r²SCAN+rVV10 run on CsZr₈Si₈Sb₄Te₄ [Cmmm] finished: density ρ = 5.85 g/cm^3, decomposition energy (negative if stable) = -3 meV/atom, cohesive energy (E_coh) = 5.17 eV atom⁻¹, electronic DOS g(E_F) = 0.25 per eV per atom
r2SCAN run on Ta₂VB₄ [Immm], (001) surface finished: WF = 4.26 eV